1. MgMnO2 (P21/m), neutral O interstitial, 32-atom cell, from the pure elements: DFT-PBEsol defect formation enthalpy ΔHf 1.8 eV
2. Ta2NbIr (P42/mmc), neutral Ta vacancy, 32-atom cell, from the pure elements: DFT-PBEsol defect formation enthalpy ΔHf 3.4 eV
3. Nb6 Ta1 Ti1 (Amm2), neutral Ta vacancy (V_Ta), 32 atoms per supercell, pure elements as reference: PET-OMAD-S (machine-learned potential) defect formation enthalpy ΔHf 2.5 eV
4. rock-salt strontium sulphide (Fm-3m), neutral interstitial H atom (H_i), 32-atom host supercell, S-rich regime: PBEsol+D3(BJ) (remark: doubtful: it includes the strain energy of another functional's geometry) defect formation enthalpy ΔHf 1.7 eV
5. Sc3TaPt12 (P4/mmm), neutral O interstitial, 32-atom cell, from the pure elements: DFT-r2SCAN defect formation enthalpy ΔHf 1.0 eV
6. Ir3 Mo2 Pt1 W2 (Pmm2), neutral W vacancy (V_W), 32 atoms per supercell, pure elements as reference: r²SCAN+rVV10 defect formation enthalpy ΔHf 3.5 eV
7. Au4 Ba2 Ga3 Sn1 (P-4m2), neutral Ba vacancy (V_Ba), 30 atoms per supercell, pure elements as reference: DFT-r2SCAN defect formation enthalpy ΔHf 3.4 eV
8. Cu3Ge (copper germanide) (P6_3/mmc), neutral antisite Cu on the Ge sublattice (Cu_Ge), 24-atom host supercell, Cu-rich regime: DFT-PBEsol defect formation enthalpy ΔHf 0.0 eV
9. Si7CGe6 (R3), neutral F interstitial, 28-atom cell, from the pure elements: SevenNet-l3i5+D3(BJ) (machine-learned potential) defect formation enthalpy ΔHf -2.1 eV
10. O4 Ta1 Ti1 (P2_1/c), neutral antisite Ta on the Ti sublattice (Ta_Ti), 36 atoms per supercell, pure elements as reference: DFT-HSE06 (remark: doubtful: it includes the strain energy of another functional's geometry) defect formation enthalpy ΔHf 2.9 eV
11. Ir1 Ni1 Sr1 Zn1 (R3m), neutral Ni self-interstitial (Ni_i), 32 atoms per supercell, pure elements as reference: r²SCAN+rVV10 defect formation enthalpy ΔHf 1.4 eV
12. O6 Ta2 V1 (P-31m), neutral vanadium self-interstitial, 27 atoms per supercell, pure elements as reference: TM (remark: doubtful: the cell isn't fully relaxed) defect formation enthalpy ΔHf 0.7 eV
13. Pd2 Zr1 (I4/mmm), neutral interstitial C atom (C_i), 27-atom host supercell, Zr-rich regime: vdW-DF-C09 (remark: doubtful: it includes the strain energy of another functional's geometry) defect formation enthalpy ΔHf 1.0 eV
14. Zn2CdTe3 (Cmc21), neutral H interstitial, 36-atom cell, from the pure elements: DFT-PBEsol (remark: doubtful) defect formation enthalpy ΔHf 1.8 eV
15. TiClI2 (Cmcm), neutral I vacancy, 32-atom cell, from the pure elements: r²SCAN+D3(BJ) defect formation enthalpy ΔHf 2.2 eV
16. Co2 Sc3 Zn3 (P-62m), neutral Zn self-interstitial (Zn_i), 24 atoms per supercell, pure elements as reference: PET-OMat-S (machine-learned potential) defect formation enthalpy ΔHf 0.1 eV
17. As1 Cl1 Se1, neutral antisite As on the Se sublattice (As_Se) in a sheet, 36 atoms per supercell, pure elements as reference: DFT-HSE06 (remark: doubtful: it includes the strain energy of another functional's geometry) defect formation enthalpy ΔHf 1.2 eV
18. Pt4Ag (R-3m), neutral Pt vacancy (next to 3 Ag and 9 Pt), 35-atom cell, Ag-rich: r²SCAN+SOC (remark: doubtful: it includes the strain energy of another functional's geometry) defect formation enthalpy ΔHf 1.2 eV
19. Ca1 Zn11 (I4_1/amd), neutral Zn vacancy (V_Zn) (site 1 of 3), 24-atom host supercell, Ca-rich regime: r²SCAN+D3(BJ)-ATM defect formation enthalpy ΔHf 0.6 eV
20. Ba1 Ge1 In1 (P3m1), neutral antisite Ge on the In sublattice (Ge_In), 27 atoms per supercell, pure elements as reference: DFT-r2SCAN defect formation enthalpy ΔHf 0.3 eV
21. InAl5Sb6 (P3m1), neutral Al vacancy (site 1 of 5), 48-atom cell, from the pure elements: AM05 (remark: doubtful: it includes the strain energy of another functional's geometry) defect formation enthalpy ΔHf 2.3 eV
22. Au1 Cu7 Sn8 (P-3m1), neutral Cu vacancy (V_Cu) (site 4 of 4), 48 atoms per supercell, pure elements as reference: AM05 (remark: doubtful: it includes the strain energy of another functional's geometry) defect formation enthalpy ΔHf 0.6 eV
23. NbC (P63/mmc), neutral C vacancy (site 1 of 2), 48-atom cell, Nb-rich: DFT-HSE06 (remark: doubtful: it includes the strain energy of another functional's geometry) defect formation enthalpy ΔHf -0.8 eV
24. As1 Cs1 Cu1 (C2/m), neutral antisite Cu on the As sublattice (Cu_As), 36 atoms per supercell, pure elements as reference: DFT-HSE06 (remark: doubtful: it includes the strain energy of another functional's geometry) defect formation enthalpy ΔHf 1.7 eV